DFT results

At the r2SCAN meta-GGA level, an O atom (bonded to 2 In and 1 Ga; 2.94 Å from the defect) at interstitial H (charge -1; as H on metal; nearest metals Ga at 1.7 Å, In at 2.1 Å, Ga at 2.5 Å, Ga at 3.1 Å and Ga at 3.4 Å) in amorphous In-Ga-O with In:Ga = 1:2 (remark: such values missed their lab check; a learned potential made the glass; usually not the lowest form at this charge) shows a C_Q (e²qQ/h) of ¹⁷O of 3.99 MHz and an EFG tensor asymmetry of 0.29.